Simulation summary

compound & symmetry & case & theory & density of states within about 0.4 eV of the Fermi level [states/eV per atom] \\
\hline
Sr$_2$ZrTaO$_6$ & P$\bar{1}$ & - & DFT (LDA) & 0.221 \\
VCrB$_2$ & Amm2 & - & optB86b-vdW & 0.544 \\
In$_2$SnGeTe$_4$ & P2/m & Si$_{Ge}$ center, 1 of 4 replaced & DFT (LDA) & 0.412 \\
Sc$_2$Pt$_{11}$AuIn$_2$ & I4/mmm & - & AM05 & 0.557 \\